Calculated properties

[DFT (r2SCAN)] β-Ga2O3 (C2/m) with S on 5.56% of the O sites (3.2×10²¹ cm⁻³), periodic array of neutral dopants, site beside 3 Ga (1 of them tetrahedral), at the undoped r2SCAN lattice, no spin-orbit coupling (remark: not checked against measurements; the valence band edge is ill-defined): calculated mean energy of the S p level in the gap (above the valence band edge) = 0.43 eV, calculated bottom of the S p level in the gap (above the valence band edge) = 0.06 eV, calculated top of the S p level in the gap (above the valence band edge) = 0.69 eV, occupation of the S p level between the VBM and CBM = 100 %, share on S of the S p level in the gap = 33 %
[RPBE on rescaled r2SCAN geometries] molybdenum phosphide (MoP) (P-6m2): Fermi-level density of states D(EF) of the bulk crystal = 0.408 states/(eV atom)
[r2SCAN+rVV10//rev-vdW-DF2] the reaction SiBrCH3* → SiCH3* + Br* on Si-terminated tetragonal WSi2(112) (remark: not checked against measurements): energy of reaction with all species adsorbed separately = -0.33 eV
[PW6B95-D3(BJ)//ωB97X-D3(BJ)] gas-phase reaction CoCp(CO) + B(OH)(OSiH3)2 → CoH(OB(OSiH3)2)Cp(CO), second reactant: a molecular model of boron's hydroxyl; surface modeled: silica (remark: not checked against measurements): enthalpic barrier at 298 K from infinitely separated reactants along the singlet reaction path = 100.9 kJ mol⁻¹
[HSE06 on r2SCAN geometries] amorphous In-Ga-Zn oxide (In:Ga:Zn = 2:1:1), H atom (of a hydroxyl; nearest O at 0.977 and 2.00 Å; its O has In at 2.18 Å (which has 5 O), In at 2.28 Å (6 O), In at 2.38 Å (5 O)) at interstitial H (charge +1; as a hydroxyl; nearest metals In at 2.6 Å, Ga at 2.6 Å, In at 2.7 Å, Ga at 2.8 Å and In at 2.8 Å) (remark: such values missed their lab check, which had only other elements; a learned potential made the glass): quadrupolar coupling C_Q(²H) = 0.263 MHz, EFG asymmetry parameter η = 0.04
[RPBE] Mo(110) with adsorbed C2H4 and no other surface species or termination layer, coverage 0.89 per nm², reacted: split into C2H2 (on Mo) and 2 × H (on Mo), 2 C-H bonds opened (remark: the same calculation in r2SCAN+rVV10 missed its lab check; other products may be lower): adsorption energy of the reacted state relative to the gas-phase molecule (negative if exothermic) = -2.07 eV
[transition-state theory on r2SCAN+rVV10] Cu2O(100) with 5.6 bridging OH per nm² (a model of copper's native oxide), reaction Hf(NMe2)4 → Hf(NMe2)3* + NMe2* (Hf(NMe2)4 = tetrakis(dimethylamido)hafnium) at a full inhibitor layer of acetic acid (bound by AcOH + OH* → C2H3O2* + H2O; 5.6 per nm²), 1.43 nm² cell, gas at 10 Pa (remark: not checked against measurements; a surface atom is drawn up, over an unknown barrier; from a constrained structure, not a true saddle; its electronic state is in doubt; with estimated vibrations): lg(A/s⁻¹) for the forward reaction of the adsorbed reactant, T = 250 °C = 13.6, log10[k(250 °C)/s⁻¹] for the adsorbed precursor state reacting = -4.0
[optB86b-vdW on r2SCAN geometries] pentatitanium trisilicide (Ti5Si3) (P63/mcm), Li solute, rich limits from the elemental reference phases or the onset of spontaneous vacancy formation, neglecting secondary compound phases (remark: the same calculation in r2SCAN missed its lab check): equilibrium activation energy Q for diffusion via Ti vacancies in the Ti-rich limit, measured from its lowest-energy site = 5.20 eV, Q (V_Ti mechanism, equilibrium, Si-rich, from the most stable site) = 3.93 eV
[r2SCAN-D4//PBE0-D3(BJ)] gas-phase reaction AlCl2(NEtMe) → AlCl2 + NEtMe (remark: not checked against measurements): BDE at 298 K = 356.3 kJ mol⁻¹
[optB88-vdW//rev-vdW-DF2] splitting of an adsorbed N2 molecule into 2 N adatoms on W(110) (remark: not checked against measurements): energy of reaction with all species adsorbed separately = -2.24 eV
[transition-state theory on rev-vdW-DF2//r2SCAN+rVV10] α-cristobalite SiO2(101) with 4.9 Q3 silanols per nm², etch step (*CH2)2(*O)SiF + HCl(g) → (*CH2)(*O)SiClF + *CH3 (HCl breaking the Si-C back bond; CH2 in place of two of the site's O neighbours), 1.63 nm² slab cell (remark: r2SCAN+rVV10 missed its lab check on barriers): log10 of the gas-surface reaction rate per open site in s⁻¹ at 1 Torr and 25 °C, gas phase as the initial state = -24.3, log10 of the gas-surface reaction rate per open site in s⁻¹ at 1 Torr and 250 °C, gas phase as the initial state = -12.9, log10 of the gas-surface reaction rate per open site in s⁻¹ at 1 Torr and 600 °C, gas phase as the initial state = -6.8, log10 of the rate constant (s⁻¹) from the adsorbed state at 25 °C = -21.9, log10 of the rate constant (s⁻¹) from the adsorbed state at 250 °C = -7.4, log10 of the rate constant (s⁻¹) from the adsorbed state at 600 °C = 0.3
[RPBE//rev-vdW-DF2] conversion of an adsorbed C6 ring into an adsorbed C6 chain on Rh(211), chain-C6: a chain of bare carbon atoms, ring-C6: a ring of bare carbon atoms (remark: not checked against measurements): energy of reaction with all species adsorbed separately = -1.24 eV
[hybrid DFT (HSE06)] beta-silicon nitride (P63/m), O incorporated on the N sublattice paired with O at an interstitial site, charge 0, spin 1/2, on the N site with 3 Si at a mean 1.73 Å, about Cs symmetry, nucleus: N with 3 Si at 1.77 Å, 2.22 Å from the atom with the most spin: integrated p spin density inside the atomic PAW sphere = 0.203 electrons
[BEEF-vdW on rev-vdW-DF2 geometries] bare Co(0001), ordered monolayer of the thiol C12H23F3S (R-SH → RS* + ½ H2, R = 12,12,12-trifluorododecyl), 3.17 molecules per nm², 1 per cell (remark: not checked against measurements; uncertain by about 0.2 μB): spin moment change Δms of the FM slab on coating = -0.5 μB per molecule
[r2SCAN + Landauer transport] the Σ29 (520)[001] symmetric tilt grain boundary in rock-salt TiN (remark: this method missed its lab check on pure metals' clean boundaries; may not be converged): AR = 1.53 fΩ m², mean reflection coefficient for electrons = 64.9 %, Landauer conductance divided by cross-sectional area = 0.4228 ×10¹⁵ S/m²
[CCSD(T)//ωB97X-D3(BJ)] gaseous TeF3, name: tellurium trifluoride (remark: not checked against measurements): IP_vert = 10.57 eV, adiabatic ionisation energy = 8.31 eV, electron affinity (vertical) = 2.72 eV, negative-ion vertical detachment energy = 3.26 eV